Computed values

Calculations on the (001) surface of SrAl2O4 (space group C2) with HSE06, as a correction to r2SCAN (remark: from the mean of two faces 1.6 eV apart) yield a depth of the HSE06 conduction band minimum below the vacuum level of 1.67 eV and an ionisation energy calculated with HSE06 of 7.57 eV. With r²SCAN, we obtain for Rb(O2)3 (space group C2/c) an E_f of -0.43 eV atom⁻¹.